Calculated properties

When LaRhSi (space group P4/nmm) is calculated with BLYP (remark: without LO-TO splitting), the highest phonon wavenumber at q = 0 (without LO–TO splitting) is 287 cm^-1.
When ScNiAs (space group F-43m) (-0.5% biaxial strain in the (001) plane) is calculated with r²SCAN (remark: without LO-TO splitting), the highest phonon wavenumber at q = 0 (without LO–TO splitting) is 272 cm^-1.